Simulation summary

CsRbSnBr2Cl4 (space group I-4m2)
functional: TPSS
remark: doubtful: it includes the strain energy of another functional's geometry
ΔE_f: -1.50 eV per atom

Rh3Co7Ru2 (space group P321)
functional: DFT (PBE)
remark: doubtful: it includes the strain energy of another functional's geometry
ΔE_f: 0.13 eV per atom

Pt6CoNiGe4Si4 (space group Cm)
functional: PET-OMat-S (machine-learned potential)
ΔE_f: -0.52 eV per atom

AlYO3 (space group P3m1)
functional: SevenNet-0 (machine-learned potential)
ΔE_f: -3.02 eV per atom
lab value: AlYO3 (perovskite, Pnma): formation enthalpy = -1813.4 kJ/mol, or -3.7589 eV/atom (298 K)

Pb3SnGe2P6 (space group P31m)
functional: MACE-MPA-0 (machine-learned potential)
remark: doubtful: it includes the strain energy of another functional's geometry
ΔE_f: 0.10 eV per atom

Al3GaP2N2 (space group Cmc2_1)
functional: PET-MAD-S 1.6+D3(BJ) (machine-learned potential)
ΔE_f: -0.85 eV per atom

ScBiSb2Se3Te3 (space group Pm)
functional: revTPSS
remark: doubtful: it includes the strain energy of another functional's geometry
ΔE_f: -0.55 eV per atom

Li3Sb (space group Fm-3m)
functional: PET-OMat-S (machine-learned potential)
ΔE_f: -0.64 eV per atom

PbAl2O4 (space group Ama2)
functional: revPBE
remark: doubtful: it includes the strain energy of another functional's geometry
ΔE_f: -2.38 eV per atom

Ga4Te3SSe2 (space group P1)
functional: DFT (PBEsol)
ΔE_f: -0.42 eV per atom

GaAlAs2 (space group Pmc2_1)
functional: MS2
remark: doubtful: it includes the strain energy of another functional's geometry
ΔE_f: -0.46 eV per atom

HfSn2Se6 (space group C2/m)
functional: PET-OMAD-S+D3(BJ) (machine-learned potential)
ΔE_f: -0.64 eV per atom